Formula	System	Theory	Remark	Total net spin on chlorine atoms [electrons]	Total net spin on lanthanum atoms [electrons]	Total net spin on oxygen atoms [electrons]	Total net spin on zirconium atoms [electrons]
m-ZrO$_{2}$	La-Cl pair (La$_{\mathrm{Zr}}$–Cl$_{\mathrm{O}}$), q = +1, S = 1/2, 3-fold coordinated O site with a mean Zr–O distance of 2.09 Å, approximate C1 symmetry	DD-PBE0 on HSE06 geometries	this charge is never the stable one	0.15	0.00	0.86	-0.01